First-principles data

Formula  Symmetry  System  Theory  Remark  Formation energy with Fermi level in mid gap [eV]  Most stable charge with Fermi level in mid gap [e]  Formation energy with Fermi level at valence band top (charge +2) [eV]  Formation energy with Fermi level at valence band top (charge +1) [eV]  Formation energy with Fermi level at valence band top (charge 0) [eV]
alpha-GeSe  Pnma  interstitial Cr, μi = μi(pure element) for every species  HSE06  a lower state may be missing; a hybrid suits this metal reservoir poorly; not checked against measurements  0.78  1  -0.49  0.10  1.25